Simulation summary

Ba on Hf's site next to interstitial F in monoclinic HfO2 [P21/c] (charge 0, spin 1/2, about C1 symmetry, nucleus: O with 3 Hf at 2.05 to 2.16 Å and 1 O at 2.33 Å, 2.33 Å from the atom with the most spin) was studied in HSE06 (remark: a lower, rearranged state exists), where its ¹⁷O isotropic hyperfine coupling constant equals -34.5 MHz, its ¹⁷O anisotropic hfi parameter (A∥ − a)/2 equals -31.0 MHz, its oxygen-17 quadrupole coupling constant (QCC) equals -2.41 MHz, its EFG asymmetry parameter η equals 0.48, its site spin magnetisation (Voronoi-cell integration) equals 0.184 electrons and its spin-up minus spin-down s occupation in the atom's PAW sphere equals 0.006 electrons.
The magnesium-magnesium pair (Mg_Al–Mg_Al) in theta-aluminium oxide [C2/m] (charge +1, spin 3/2, on the Al site with 4 O at a mean 1.77 Å and the Al site with 6 O at a mean 1.93 Å, about C1 symmetry, nucleus: O with 3 Al at 1.78 to 1.96 Å, 4.84 Å from the atom with the most spin) was studied in r2SCAN on HSE06 geometries (remark: in a test radical the isotropic part was over 25% off the all-electron value), where its ¹⁷O isotropic hyperfine coupling constant equals -16.3 MHz and its ¹⁷O anisotropic hfi parameter (A∥ − a)/2 equals -13.2 MHz.